{"compound": "bare W(110) versus amorphous Si3N4 with 4.3 NH2 and 4.3 NH per nm²", "system": "initial uptake of MoCl5 after the inhibitor isopropanol (100 Pa; a full layer wherever it stays), precursor at 10 Pa", "method": "transition-state theory on r2SCAN+rVV10 (no better than guessing on published processes)", "remark": "this method missed its lab check on sticking probabilities; first steps on ideal surfaces, not a film's selectivity; one patch of a glass that a learned potential made; the slab has a lower form; this approach missed its lab check on selectivity; uptake on Si3N4 is rough; uptake on W(110) is rough", "log10[uptake rate on W(110) / uptake rate on Si3N4] at 250 °C": 0.0, "log10[uptake rate on W(110) / uptake rate on Si3N4] at 400 °C": 0.1, "log10[uptake rate on W(110) / uptake rate on Si3N4] at 550 °C": 0.5}